Simulation summary

formula	space group	case	method	result
BaYBS4	C2/m	cell parameters taken from BaBiBS4	PBEsol	lowest zone-centre optic mode frequency (negative when imaginary) -68.04 1/cm; one-third of the trace of the high-frequency dielectric tensor 5.798; zero-frequency electronic refractive index (directional average) 2.408
Si2Ge3C	Imm2	P = 20 GPa	r2SCAN	lowest zone-centre optic mode frequency (negative when imaginary) 69.86 1/cm
trigonal AgC2N3	P3_121	-	r2SCAN	lowest zone-centre optic mode frequency (negative when imaginary) 11.04 1/cm; one-third of the trace of the high-frequency dielectric tensor 3.618; zero-frequency electronic refractive index (directional average) 1.902; linear birefringence (e-ray index minus o-ray index) 0.632
Ta2Si	I4/mcm	-1.2% uniaxial strain along [100]	HSE06	lowest zone-centre optic mode frequency (negative when imaginary) 97.39 1/cm
SrCu	R-3m	ε = -3% along [0001], all other strain components zero	HSE06	lowest zone-centre optic mode frequency (negative when imaginary) 71.60 1/cm
La4Cd3Ga	R-3m	cell parameters taken from La4Zn3Ga	r2SCAN	lowest zone-centre optic mode frequency (negative when imaginary) 50.92 1/cm
Hf4ZnN2S	P-6m2	-	PBEsol	lowest zone-centre optic mode frequency (negative when imaginary) 65.51 1/cm; phonon-induced electrical resistivity parallel to the basal plane at 300 K 39.88 micro-ohm cm; 300 K lattice-scattering resistivity along c 46.12 micro-ohm cm; λ_ep 0.350; mean free path of electrons at 300 K 6.138 nm
Zr2GaN	R-3m	-	r2SCAN	lowest zone-centre optic mode frequency (negative when imaginary) 123.5 1/cm